α-cristobalite SiO2(101) with 4.9 single silanols per nm², band of the Hf-O stretch of OH bonded to Hf (the lower in wavenumber of 2 such; one mode per cell) at the reacting site after the step Hf-O-H* + SiCl4 → Hf-O-SiCl3* + HCl (earlier: HfCl4 binds at O-H and loses Cl as HCl, then H2O replaces the grafted group's Cl with OH, releasing HCl (three times)), 1.6 nm² cell
functional: PBEsol
remark: the product may have lower forms
mean bond distance of the stretching bonds: 2.032 Å

otherwise clean Si(001)-(2×1) surface, band of the Si-Cl stretch of Cl bonded to Si (mixed with the motion of the slab's own bonds; one mode per cell) at the reacting site before the step Cl* + H* → HCl(g) (at neighbouring atoms of two dimers in one row (Si-Cl and Ge-H)), slab model with a cell area of 2.4 nm²
functional: PBEsol
mean bond distance of the stretching bonds: 2.093 Å